Simulation summary

DFT-HSE06 run on Pd2Mo (I4/mmm) finished: bulk modulus K = 218 GPa
SevenNet-l3i5 (machine-learned potential) run on ZrHfGe2 (P21/m), (4,4) superlattice finished: bulk modulus K = 126 GPa
MACE-MPA-0 (machine-learned potential) run on CuRh4 (I4/mmm) finished: bulk modulus K = 221 GPa
vdW-DF-C09 run on CsBaSb (P63/mmc) finished: bulk modulus K = 26 GPa
DFT-HSE06 run on AgPtRh (P2/m), (1,1) superlattice finished: bulk modulus K = 181 GPa
Stillinger-Weber (force field) run on greenockite (CdS) finished: bulk modulus K = 61 GPa; vs expt.: bulk modulus 62 GPa
PET-OMAD-S (machine-learned potential) run on ZrHfCSe (P-6m2) finished: bulk modulus K = 156 GPa
SevenNet-l3i5 (machine-learned potential) run on TiZrMg2O6 (R3), (1,1) superlattice finished: bulk modulus K = 155 GPa
PET-OMat-S (machine-learned potential) run on NaAgCd2In2S6 (Pm), 1 + 1 superlattice finished: bulk modulus K = 45 GPa
DFT-HSE06 run on Cd2SeS (P3m1), (1,1) superlattice finished: bulk modulus K = 55 GPa
MACE-MPA-0 (machine-learned potential) run on MoVHf8 (P2/m), (1,1) superlattice finished: bulk modulus K = 113 GPa
SevenNet-l3i5 (machine-learned potential) run on Hf4Sc2AsP (C2/m), (2,2) superlattice finished: bulk modulus K = 113 GPa